Computed values

r²SCAN gives the hexagonal nitrogen trifluoride (30-31) surface (P6<sub>3</sub>mc) a surface energy σ of 0.02 J/m². r2SCAN+rVV10 gives the monoclinic RbVCl<sub>6</sub> (112) surface (C2/c) (remark: may be polar) a surface energy σ of 0.22 J/m². r²SCAN predicts that the rhombohedral La<sub>7</sub>Ti<sub>8</sub>O<sub>24</sub> (01-12) surface (R32) has a surface energy σ of 1.29 J/m². r2SCAN+rVV10 predicts that the monoclinic Ag<sub>2</sub>Te<sub>17</sub> (100) surface (C2) (remark: may be polar) has a surface energy σ of 0.29 J/m². LDA gives the hexagonal NbC<sub>8</sub> (0001) surface (P6/mmm) a surface energy σ of 1.17 J/m². r2SCAN+rVV10 gives the cubic InSb<sub>3</sub>O<sub>6</sub> (210) surface (Ia-3) (remark: perhaps lowered by a distortion) a surface energy σ of 0.07 J/m². r²SCAN gives the orthorhombic Ti<sub>4</sub>C<sub>2</sub>N (201) surface (Cmmm) a surface energy σ of 1.78 J/m². r2SCAN+U predicts that the (011) surface of NiAlBO4 (Pnma) has a surface energy σ of 1.58 J/m². r²SCAN predicts that the (001) surface of FeCoNi2 (P4/mmm) has a surface energy σ of 2.62 J/m². r2SCAN+rVV10 gives the (01-12) surface of Pd2Pt (P-3m1) a surface energy σ of 2.16 J/m². r²SCAN gives the orthorhombic ZrTi<sub>3</sub> (201) surface (Pmmn) a surface energy σ of 2.06 J/m². r²SCAN gives the (111) surface of LaAl3Sn2O8 (Pn-3m) (remark: may be polar) a surface energy σ of 1.12 J/m². r²SCAN gives the orthorhombic SnGe<sub>3</sub>O<sub>8</sub> (112) surface (Immm) a surface energy σ of 1.27 J/m². r2SCAN+rVV10 gives the (20-25) surface of RbPbAt3 (R3c) a surface energy σ of 0.21 J/m². r2SCAN+rVV10 predicts that the rhombohedral BaCdS<sub>2</sub> (10-14) surface (R-3m) has a surface energy σ of 0.42 J/m². r²SCAN gives the tetragonal Nd<sub>2</sub>SnS<sub>4</sub> (211) surface (I-42d) a surface energy σ of 0.56 J/m².